Computed values

Calculations on strontium ruthenium oxide (Sr$_2$Ru$_3$O$_{10}$) (C2/m) with r2SCAN+rVV10 yield a bulk modulus of 74 GPa.
With r2SCAN, we obtain for BaLu2ZnO5 (Pnma) a bulk modulus of 146 GPa.
With r2SCAN+U+rVV10, we obtain for cesium manganese chloride (Cs$_2$MnCl$_6$) (Fm-3m) a bulk modulus of 16 GPa.
With r2SCAN, we obtain for Ta$_3$Te$_4$S$_2$ (C2/m) a bulk modulus of 24 GPa.